Calculated properties

formula & system & theory & remark & result \\
\hline
a-Si$_3$N$_4$ with coverages of 4.3 nm⁻² for F and 4.3 nm⁻² for NH & etch step (*N)2SiF2 + HF(g) + H2O(g) → (*N)SiF3 + *NH + H2O(g) (HF breaking the Si-N back bond, with H2O as the proton's relay; once the site has reacted with 1 HF), Si center, neighbors before reaction F (1.58 Å), F (1.58 Å), N (1.72 Å) and N (1.74 Å), scission of the 1.72 Å bond, 1.16 nm² cell & r2SCAN+rVV10 & its edge-sharing tetrahedra may be unusually reactive; one patch of a glass that a learned potential made; one site of one small amorphous model; the surface is metastable, as it has a lower form & highest occupied level of the slab (after the step, with any gaseous product gone, relative to vacuum) -6.06 eV; lowest unoccupied level of the slab (after the step, with any gaseous product gone, relative to vacuum) -1.87 eV; change in the cell's outward dipole (after the step, with any gaseous product gone, from the surface before the step) 0.14 e Å \\
hydrogen loss from adsorbed SiHBr$_2$ (SiHBr$_2$* → SiBr$_2$* + H*) on the Si/Ti-terminated C54-TiSi$_2$(131) slab with bulk axes a < b < c & - & harmonic transition-state theory on RPBE//rev-vdW-DF2 & a reactant or product has no intact minimum & log10 of the forward rate constant in s⁻¹ (200 °C) 6.9; log10 of the forward rate constant in s⁻¹ (300 °C) 8.0; log10 of the forward rate constant in s⁻¹ (400 °C) 8.7 \\